Relaxed structures from a DFT study of the reaction TiF4* + H* → TiF3* + HF* on Si-terminated C54-TiSi2(111) precovered with 17.6 H per nm²

They can include metastable forms and reference structures, such as a clean host or a free molecule. Learned potentials proposed many of the starting structures, and made any amorphous part.

A slab (H24Si48Ti24), relaxed in rev-vdW-DF2 with the first 30 atoms held:
96
Lattice="11.8869 0 0 -3.2621 11.4608 0 0 0 25" pbc="T T F"
Si 0.07 2.651 6
Si 6.014 2.651 6
Si 2.945 6.471 6
Si 8.889 6.471 6
Si -0.123 10.292 6
Si 5.82 10.292 6
Si 3.042 1.896 6.934
Si 8.986 1.896 6.934
Si -0.026 5.716 6.934
Si 5.917 5.716 6.934
Si 2.849 9.536 6.934
Si 8.792 9.536 6.934
Ti 5.072 0.384 7.256
Ti 11.016 0.384 7.256
Ti 2.004 4.204 7.256
Ti 7.947 4.204 7.256
Ti -1.065 8.024 7.256
Ti 4.879 8.024 7.256
Ti -0.968 3.448 8.19
Ti 4.975 3.448 8.19
Ti 1.907 7.269 8.19
Ti 7.85 7.269 8.19
Ti -1.162 11.089 8.19
Ti 4.782 11.089 8.19
Si 1.062 1.936 8.512
Si 7.005 1.936 8.512
Si 3.937 5.757 8.512
Si 9.88 5.757 8.512
Si 0.868 9.577 8.512
Si 6.812 9.577 8.512
Si 4.04 1.202 9.422
Si 9.975 1.193 9.422
Si 0.957 5.039 9.401
Si 6.854 5.004 9.441
Si -2.119 8.812 9.423
Si 3.82 8.836 9.414
Si 2.912 3.447 9.702
Si 8.828 3.447 9.716
Si 5.788 7.269 9.732
Si 2.709 11.098 9.657
Si 8.704 11.072 9.745
Si -0.145 7.286 9.752
Si 0 2.641 10.631
Si 2.815 6.559 10.6
Si 5.773 10.329 10.644
Si 8.725 6.409 10.706
Si -0.24 10.319 10.695
Si 5.86 2.674 10.766
Ti 7.915 1.133 10.947
Ti 2.042 1.191 10.974
Ti -0.995 4.996 11.016
Ti 7.769 8.789 11.002
Ti 1.792 8.859 10.975
Ti 4.833 5.011 11.067
Ti 4.924 0.329 11.885
Ti 1.781 4.213 11.872
Si 3.707 10.349 11.927
Ti 10.929 0.402 11.955
Si 9.839 2.683 11.991
Ti 7.824 4.118 12.036
Ti -1.292 7.977 11.963
Ti 4.754 8.044 11.951
Si -2.169 10.455 12.149
Si 3.866 2.709 12.27
Si 0.967 6.626 12.257
H 9.176 1.037 12.367
H -0.037 4.354 12.414
Si 6.844 6.718 12.395
H 8.812 8.389 12.448
H 6.197 5.05 12.47
Si 7.007 1.618 13.232
Si 3.418 5.913 13.166
Si 6.872 9.555 13.216
Si 1.21 1.758 13.261
H 9.058 3.14 13.289
Si 10.083 5.581 13.291
H 5.514 7.131 13.284
H 3.498 7.499 13.335
Si 0.871 8.834 13.29
H 5.232 9.357 13.349
H -0.364 1.477 13.505
H 6.807 3.185 13.514
H -0.714 8.934 13.52
H 6.763 11.117 13.512
H 5.572 1.053 13.598
H 1.149 3.345 13.553
H 8.635 5.04 13.606
H 9.814 7.122 13.574
H 4.11 2.823 13.763
H 7.413 6.621 13.777
H 7.7 1.226 14.506
H 1.743 1.35 14.6
H -1.155 5.173 14.582
H 3.816 5.559 14.581
H 7.305 9.097 14.578
H 1.253 8.786 14.742
